compound, symmetry, theory, remark, ΔE_mix vs. Pnma SrZrO3 and Pnma CaZrO3 [meV/atom]
Sr3CaZr4O12, "Pm, no. 6", MS0, doubtful: it includes the strain energy of another functional's geometry, 6.491